DFT results

Task: estimate the r2SCAN result for Cs3RbSc4S8 [R3m] (remark: doubtful).
Answer: direction-averaged hole mass mh (harmonic mean) 0.600 m_e

Task: estimate the PBEsol+D3 result for PbCdSnS3 [P3m1].
Answer: direction-averaged hole mass mh (harmonic mean) 0.447 m_e

Q: What does PBEsol give for CaYLuO4 [Cmc21]?
A: The direction-averaged hole mass mh (harmonic mean) is 1.361 m_e and the alloy formation enthalpy from the Cmcm parent compounds CaLu2O4 and CaY2O4 is 0.722 meV per atom.

Task: estimate the r2SCAN result for Rb3KIn4Sb4H4 [R3m] (remark: doubtful).
Answer: direction-averaged hole mass mh (harmonic mean) 0.158 m_e

Task: estimate the r2SCAN result for Sr3MgC8 [Cm] (remark: doubtful).
Answer: direction-averaged hole mass mh (harmonic mean) 7.202 m_e

Q: What does SCAN+rVV10 give for Li2BaCaP2 [P-3m1]?
A: The direction-averaged hole mass mh (harmonic mean) is 0.273 m_e.

Q: What does r2SCAN give for Cs2MgMnF6 [P4/mmm] (remark: doubtful)?
A: The direction-averaged hole mass mh (harmonic mean) is 2.096 m_e.

Q: What does r2SCAN+D3(BJ) give for BaSr5S3I6 [Cm]?
A: The direction-averaged hole mass mh (harmonic mean) is 0.872 m_e and the alloy formation enthalpy from the R-3m parent compounds Sr2SI2 and Ba2SI2 is 4.011 meV per atom.